Calculations on Ce₃W₂N₆ in I4/mmm with DFT (r2SCAN) yield an E_f of -1.31 eV atom⁻¹.
With r2SCAN+U, we obtain for BaCoRhO₆ in P1 an E_f of -1.34 eV atom⁻¹.
With r2SCAN+rVV10, we obtain for Rb₂Zn₂Te₃ in C2/m an E_f of -0.83 eV atom⁻¹.
With DFT (r2SCAN), we obtain for Sc₂ZrP₃ in Pnma an E_f of -1.66 eV atom⁻¹.